DFT (PBEsol) run on Li2TaNbO6 (R3), neutral Li vacancy (site 2 of 2), 40-atom cell, from the pure elements finished: defect formation energy = 5.16 eV
DFT-LDA run on NiSb2O4 (P42/mbc), neutral O interstitial, 28-atom cell, from the pure elements (remark: not the ground state; doubtful: it includes the strain energy of another functional's geometry) finished: defect formation energy = -0.44 eV